Cs<sub>2</sub>CaYbP<sub>2</sub> (No. 115) / r2SCAN+rVV10 / maximum ρλ over the transport axes: 671 ×10⁻¹⁶ Ω m²
TaClF<sub>8</sub> (No. 54) / r2SCAN+rVV10 / Ta 5d PDOS per atom integrated over occupied states: 2.0 / band center ε_5d − E<sub>VBM</sub> of occupied Ta states: -3.50 eV / Cl 3p PDOS per atom integrated over occupied states: 3.4 / band center ε_3p − E<sub>VBM</sub> of occupied Cl states: -4.46 eV / F 2p PDOS per atom integrated over occupied states: 5.4 / band center ε_2p − E<sub>VBM</sub> of occupied F states: -2.49 eV